Formula & Symmetry & Case & Theory & Remark & Result \\
\hline
(100)-oriented Zr$_4$PtCu surface & I422 & slab thickness = 6.6 Å & PBEsol & - & work function Φ 3.42 eV \\
(100)-oriented FrLiHgSe$_2$ surface & I$\bar{4}$m2 & slab thickness = 6.6 Å & PBEsol & - & electron affinity (EA) 3.49 eV \\
Ti$_2$Ir$_2$Sn & P4/mbm & neutral iridium vacancy defect (v$_\text{Ir}$), 30 atoms per supercell, pure elements as reference & r2SCAN+SOC & doubtful: it includes the strain energy of another functional's geometry & ΔE$_f$ 2.38 eV \\
(001)-oriented Ni$_4$ZnO$_5$ surface & Immm & slab thickness = 7.3 Å & HSE06 & not the ground state; doubtful: it includes the strain energy of another functional's geometry & surface energy 1.97 J/m² \\
CdI2-type stannic selenide & - & vanadium atom occupying a tin lattice site, V doping level: 11.1% & rev-vdW-DF2 & doubtful: the moment doesn't fit the electron count, so bands are partly filled on this k-mesh & net spin magnetisation per cell 1.19 μB; maximum spin magnetic moment on a single atom 1.245 μB \\
W$_3$SeS$_5$ & Cm & - & HSE06+D3(BJ) & doubtful: it includes the strain energy of another functional's geometry & formation energy referenced to the R3m phases of WS$_2$ and WSe$_2$ 0.977 meV atom⁻¹ \\
Ba4SbBr5 & C2/m & (110) surface, 19.0 Å film & HSE06 & - & computed electronic band gap 2.18 eV \\
Fr5Br4I & Immm & (100) surface, 10.5 Å film & r2SCAN+D3(BJ) & - & electron affinity (EA) 1.40 eV \\
KNa$_2$CrO$_4$ & I$\bar{4}$2m & - & PET-OMat-S (machine-learned potential) & - & elastic stiffness constant C$_{44}$ 25.53 GPa; VRH Poisson's ratio 0.300; speed of sound (longitudinal, polycrystalline) 4.921 km/s; transverse sound velocity v$_t$ of the polycrystalline aggregate 2.632 km/s; θ$_D$^el 349.8 K \\
K$_2$H$_2$FeOF$_5$ & C2/c & neutral native oxygen interstitial (O$_\text{i}$), 44-atom supercell & LDA & - & net spin magnetisation per cell 20 μB; maximum spin magnetic moment on a single atom 4.258 μB \\
(100)-oriented V$_2$WCr$_3$ surface & Cmmm & slab thickness = 6.2 Å & HSEsol & - & work function Φ 4.99 eV \\
PuOsB$_4$ & Cmmm & copper atom occupying an osmium lattice site (Cu$_\text{Os}$), 1 in every 4 substituted & LDA & not the ground state; doubtful: it includes the strain energy of another functional's geometry & substitutional energy 0.94 eV \\
CoCu8 & I4/mmm & (100) surface, 11.3 Å film & PBEsol & - & work function Φ 4.63 eV \\
MnNiSeS3 & Cm & - & rev-vdW-DF2 & - & DOS within ~0.4 eV of E$_F$ 0.492 states/eV per atom; spin polarization near the Fermi level -18.27 %; maximum spin magnetic moment on a single atom 2.481 μB; formation energy referenced to the C2/m phases of MnNiS$_4$ and MnNiSe$_4$ 5.402 meV atom⁻¹ \\
InGa$_2$AlP$_4$ & Amm2 & silicon atom occupying a phosphorus lattice site (Si$_\text{P}$) (site 6 of 6), 1 in every 16 substituted & LDA & - & computed widest gap in the density of states around E$_F$ 1.115 eV; computed energy gap between occupied and unoccupied states 0.000 eV \\
La6Pd12PtZn4 & Amm2 & middle pair & HISS & doubtful: it includes the strain energy of another functional's geometry & pair interaction energy (negative = attractive) 0.545 eV \\
Ru3Te8 & R-3 & neutral O interstitial, 33-atom cell & HSE06 & - & computed energy gap between occupied and unoccupied states 0.000 eV \\
(110)-oriented BaSr$_3$Zn$_2$ surface & P4mm & slab thickness = 11.1 Å & BEEF-vdW & - & work function Φ 2.80 eV \\
BaLaAu$_2$Sn$_2$ & P$\bar{3}$m1 & - & PET-OMat-S (machine-learned potential) & - & elastic stiffness constant C$_{44}$ 18.47 GPa; VRH Poisson's ratio 0.297; speed of sound (longitudinal, polycrystalline) 3.072 km/s; transverse sound velocity v$_t$ of the polycrystalline aggregate 1.650 km/s; θ$_D$^el 178.3 K \\
LaPdP & P63/mmc & (11-20) surface, 8.5 Å film & SG4 & doubtful: it includes the strain energy of another functional's geometry & surface energy 1.39 J/m² \\
CoPtNi$_2$Si$_5$ & P3m1 & - & PBEsol & - & elastic stiffness constant C$_{33}$ 238.3 GPa; elastic stiffness constant C$_{44}$ 59.99 GPa; VRH Poisson's ratio 0.375; speed of sound (longitudinal, polycrystalline) 5.779 km/s; transverse sound velocity v$_t$ of the polycrystalline aggregate 2.587 km/s; θ$_D$^el 367.1 K \\
(001)-oriented Y$_4$RhNi surface & C2/c & slab thickness = 10.1 Å & r²SCAN & - & work function Φ 2.94 eV \\
(110)-oriented FeRh$_2$In surface & Fm$\bar{3}$m & slab thickness = 6.5 Å & MACE-MPA-0 (machine-learned potential) & - & surface energy 1.40 J/m² \\
BaInCrF6 & P3m1 & neutral In interstitial, 54-atom cell & PBEsol & - & net spin magnetisation per cell 19 μB; maximum spin magnetic moment on a single atom 2.963 μB \\
MgCd$_4$S$_3$Se$_2$ & R3m & - & HSE06 & - & computed electronic band gap 1.74 eV \\
(110)-oriented Y$_5$Cu$_4$Al surface & P4/mmm & slab thickness = 9.7 Å & HSE06 & - & DOS within ~0.2 eV of E$_F$ 0.686 states/eV per atom \\
tantalum monophosphide & I4$_1$md & bromine atom occupying a phosphorus lattice site (Br$_\text{P}$), 1 in every 18 substituted & r²SCAN & - & computed energy gap between occupied and unoccupied states 0.000 eV \\
HfTi2SnS8 & P3m1 & neutral S vacancy (site 6 of 8), 36-atom cell, from the pure elements & LDA & doubtful: it includes the strain energy of another functional's geometry & ΔE$_f$ 1.77 eV \\
(10$\bar{1}$0)-oriented Ca$_2$Pd$_3$Sb surface & P6$_3$/mmc & slab thickness = 9.7 Å & TASK & doubtful & DOS within ~0.2 eV of E$_F$ 0.443 states/eV per atom \\
(100)-oriented PdNiP surface & P4/nmm & slab thickness = 14.3 Å & HSE06 & - & work function Φ 5.17 eV \\
In$_5$GaSe$_6$ & P3m1 & neutral gallium-on-indium antisite (Ga$_\text{In}$) (site 4 of 5), 36 atoms per supercell, pure elements as reference & BEEF-vdW & doubtful: it includes the strain energy of another functional's geometry & ΔE$_f$ -0.26 eV \\
L21 MnCo$_2$Al & - & antimony atom occupying a manganese lattice site (Sb$_\text{Mn}$), 1 in every 8 substituted & r²SCAN & - & substitutional energy 0.99 eV \\